Simulation summary

Within hybrid DFT (HSE06), a Si DB (back bonds: 2 Si, 1 O) + H near the SiO2/Si(001) interface (z = 1.3 Å into Si, with z = 0 at interface 1) (remark: one site in one model; shallow levels aren't counted; a lower structure may be missing) is found to have a charge state stable for all Fermi levels in the Si band gap of 0.00 e.